Simulation summary

## CuIrCl6 (C2/m)
r²SCAN+D3(BJ) results
density of states within about 0.2 eV of the Fermi energy: 1.051 states/eV per atom

## Ba2AlSiP (P21/m, no. 11)
DFT-LDA results
E_f: -0.7 eV/atom

## Sr3Al3Si2SbO14 (P321, no. 150)
DFT (PBEsol) results
lowest zone-centre optic mode frequency (negative when imaginary): 67.51 cm^-1
⟨ε∞⟩: 3.144
long-wavelength refractive index n∞ averaged over polarisation directions: 1.773
refractive index difference ne − no: 0.010

## Fe9Al2Ga (P-3m1, no. 164)
PBEsol+DMFT results
max. long-lived d moment (PM state): 1.731 Bohr magnetons
max. instantaneous d moment: 2.297 Bohr magnetons

## NiAg8In5 (Amm2, no. 38), under biaxial strain of -1% in the (001) plane
r2SCAN meta-GGA results
maximum distance from Ni to its first-shell neighbors: 3.079 Å
strain perpendicular to the (001) plane: 1.142 %

## Cr4Mo3 (C2/m, no. 12), under biaxial strain of +2.25% in the (001) plane
r2SCAN meta-GGA results
unit-cell edge length a: 9.149 Å
unit cell dimension b: 4.302 Å
unit-cell edge length c: 4.870 Å
mass per unit volume: 8.629 g/cm³
mean distance to the closest neighbouring atom: 2.548 Å
shortest Mo–neighbor distance in the first coordination shell: 2.586 Å

## Fe2CuPdTe8 (C2/m, no. 12)
r2SCAN meta-GGA results
net magnetic moment μ: 0.2 Bohr magnetons per atom

## TiMnFePt (Pmmm, no. 47), under uniaxial strain of -1.2% in the [001] direction
AM05 results
computed band gap Eg: 0.0 eV

## changchengite (IrBiS), -3.6% strain along [001], no Poisson relaxation
DFT (PBEsol) results
ΔE vs. the undeformed cell: 23.21 meV atom⁻¹
axial stress under uniaxial loading (tensile positive): -11.10 GPa

## Co2B3 (P63/mmc, no. 194)
TPSS results
density of states within about 0.2 eV of the Fermi energy: 0.469 states/eV per atom

## Mo2Ru (P-3m1)
MACE-MPA-0 (machine-learned potential) results
bulk modulus B0: 278 GPa

## TiGaH6 (R-3m)
SevenNet-0 (machine-learned potential) results
E_f: 0.2 eV/atom